Computed values

Q: What does optB88-vdW give for a Se atom occupying a Cl lattice site (site 2 of 3) in Na$_{4}$AgCl$_{5}$ (C2/m) (1 in 15) (remark: doubtful: it includes the strain energy of another functional's geometry)?
A: The ΔE$_{sub}$ is 3.58 eV.

Q: What does rev-vdW-DF2 give for an Au atom occupying an In lattice site in Ti$_{3}$In (Pm-3m) (1 in 8)?
A: The ΔE$_{sub}$ is -0.70 eV.

Q: What does DFT-PBEsol give for a Cr atom occupying a Ru lattice site in RuIr$_{3}$ (P6$_{3}$/mmc) (1 in 6)?
A: The ΔE$_{sub}$ is -0.90 eV.

Task: estimate the DFT-HSE06 result for Co substituting for Ni in Nb3Ni (Pm-3n) (1 in 8).
Answer: ΔE$_{sub}$ 0.62 eV

Task: estimate the DFT-PBEsol result for Y substituting for La (next to 3 S and 3 Se) in La8AsSe4S3 (R-3m) (1 in 16).
Answer: ΔE$_{sub}$ 0.41 eV

Q: What does r2SCAN+rVV10 give for a Sb atom occupying a Ca lattice site in ordered Sr$_{0.5}$Ca$_{0.5}$SnO$_{3}$ (Pmn2$_{1}$) (1 in 4) (remark: doubtful: it includes the strain energy of another functional's geometry)?
A: The ΔE$_{sub}$ is 6.91 eV.

Q: What does DFT-PBEsol give for As substituting for Zn in ZnTe (P6422) (1 in 12)?
A: The ΔE$_{sub}$ is 1.91 eV.

Task: estimate the r2SCAN+rVV10+SOC result for a Bi atom occupying a Se lattice site (site 2 of 3) in Mg$_{2}$Pb$_{5}$S$_{4}$Se$_{3}$ (Cm) (1 in 9).
Answer: ΔE$_{sub}$ 2.50 eV